First-principles data

We ran r²SCAN with spin–orbit coupling on AgSr (space group No. 62) (r2SCAN-relaxed structure, b < c < a) and found that its average Fermi velocity is 5.33 ×10⁵ m/s.
When BaP2Pd2 (space group No. 123) (crystal structure from r2SCAN) is calculated with DFT (PBEsol), the average Fermi velocity is 8.44 ×10⁵ m/s.